First-principles data

chalcopyrite lithium gallium telluride by r2SCAN+rVV10 and r2SCAN -> mean longitudinal optical phonon energy 28 meV
VBi$_2$AgO$_6$ (R3) by r2SCAN -> mean longitudinal optical phonon energy 52 meV
spinel MgY$_2$S$_4$ by r2SCAN -> mean longitudinal optical phonon energy 42 meV
HgCu$_2$O$_4$ (I4$_1$/a) by r2SCAN -> mean longitudinal optical phonon energy 29 meV